1. wurtzite GaN (space group P63mc), B on Ga's site next to a vacancy of Ga, charge -1, spin 1, about C1 symmetry, nucleus: Ga with 4 N at 1.92 to 1.95 Å, 3.98 Å from the atom with the most spin: DFT-HSE06 (remark: the sign means little, as η is near 1) quadrupole coupling eQVzz/h of ⁶⁹Ga -9.82 MHz, field-gradient asymmetry η 0.92